MgHgS2 [P-4m2]
functional: PET-OMAD-S (machine-learned potential)
second-order elastic constant C44: 23.80 GPa
Poisson's ratio from the Hill-averaged bulk and shear moduli: 0.372
polycrystalline P-wave velocity: 3.942 km s⁻¹
polycrystalline transverse sound velocity: 1.781 km s⁻¹
Debye characteristic temperature from elastic data: 207.8 K

trigonal Ta3VC2 [P3m1]
functional: PET-OMat-S (machine-learned potential)
second-order elastic constant C44: 80.38 GPa
Poisson's ratio from the Hill-averaged bulk and shear moduli: 0.302
polycrystalline P-wave velocity: 5.344 km s⁻¹
polycrystalline transverse sound velocity: 2.846 km s⁻¹
Debye characteristic temperature from elastic data: 400.3 K